Computed values

## LaZnSi (Pmmm, No. 47)
r2SCAN+D3(BJ) results
remark: doubtful: it includes the strain energy of another functional's geometry
ΔH<sub>f</sub>: -0.71 eV/atom

## In<sub>4</sub>NP<sub>2</sub>Sb (P-4m2, No. 115)
LDA results
ΔH<sub>f</sub>: -0.04 eV/atom

## WMo<sub>2</sub>Al (P4<sub>2</sub>/mmc, No. 131)
HSE results
remark: doubtful: it includes the strain energy of another functional's geometry
ΔH<sub>f</sub>: -0.18 eV/atom

## Pb4SnS4Se (R-3m)
MACE-MPA-0 (machine-learned potential) results
ΔH<sub>f</sub>: -0.52 eV/atom

## GaAl4As2P3 (I-4m2)
vdW-DF-cx results
remark: doubtful: it includes the strain energy of another functional's geometry
ΔH<sub>f</sub>: -0.51 eV/atom

## LiGaTe<sub>2</sub> (I4/mcm, No. 140)
r²SCAN results
ΔH<sub>f</sub>: -0.62 eV/atom

## BaZnGa2Si (I-4m2)
HSE results
remark: doubtful: it includes the strain energy of another functional's geometry
ΔH<sub>f</sub>: -0.32 eV/atom

## CaPdCu2 (R3m)
r²SCAN results
ΔH<sub>f</sub>: -0.27 eV/atom

## BeCd<sub>3</sub>Te<sub>2</sub>Se<sub>2</sub> (Cmm2, No. 35)
PBEsol+D3(BJ) results
ΔH<sub>f</sub>: -0.37 eV/atom

## BaSbAsO6 (P312)
TPSS results
ΔH<sub>f</sub>: -1.88 eV/atom

## SrMgAu<sub>2</sub>Ga<sub>2</sub> (P-3m1, No. 164)
vdW-DF-cx results
ΔH<sub>f</sub>: -0.61 eV/atom

## YZr<sub>2</sub>B<sub>6</sub> (P6/mmm, No. 191)
optB88-vdW results
remark: doubtful: it includes the strain energy of another functional's geometry
ΔH<sub>f</sub>: -0.88 eV/atom

## Sr2MgBi2 (Cmc21)
PET-MAD-S 1.6 (machine-learned potential) results
ΔH<sub>f</sub>: -0.98 eV/atom

## Sc<sub>3</sub>Zn<sub>2</sub>Ga (P4/mmm, No. 123)
r2SCAN+SOC results
ΔH<sub>f</sub>: -0.51 eV/atom

## K<sub>3</sub>TaSeTe<sub>3</sub> (R3m, No. 160)
AM05 results
remark: doubtful: it includes the strain energy of another functional's geometry
ΔH<sub>f</sub>: -0.79 eV/atom

## InAl<sub>2</sub>BSb<sub>4</sub> (P3m1, No. 156)
GGA-PBEsol results
ΔH<sub>f</sub>: 0.20 eV/atom